Calculated properties

GFN1-xTB (tight binding) run on Sn2GeSi in #156 finished: Voigt–Reuss–Hill shear modulus = 18.88 GPa, VRH Young's modulus = 50.92 GPa, second-order elastic constant C11 = 76.49 GPa, second-order elastic constant C12 = 44.08 GPa, second-order elastic constant C13 = 39.97 GPa, second-order elastic constant C33 = 105.6 GPa
PET-MAD-S 1.6+D3(BJ) (machine-learned potential) run on Ga2In4Se5S in #8 finished: Voigt–Reuss–Hill shear modulus = 17.37 GPa, VRH Young's modulus = 43.85 GPa, Hill-averaged Poisson ratio = 0.262
LDA run on TaRb3O8 in #121 finished: Voigt–Reuss–Hill shear modulus = 18.26 GPa, VRH Young's modulus = 48.05 GPa, second-order elastic constant C11 = 96.15 GPa, second-order elastic constant C12 = 35.23 GPa, second-order elastic constant C13 = 19.75 GPa, second-order elastic constant C33 = 62.73 GPa
MACE-MPA-0 (machine-learned potential) run on SnMg2SiN4 in #82 finished: Voigt–Reuss–Hill shear modulus = 73.66 GPa, VRH Young's modulus = 188.0 GPa, second-order elastic constant C11 = 195.5 GPa, second-order elastic constant C12 = 101.9 GPa, second-order elastic constant C13 = 117.1 GPa, second-order elastic constant C33 = 196.2 GPa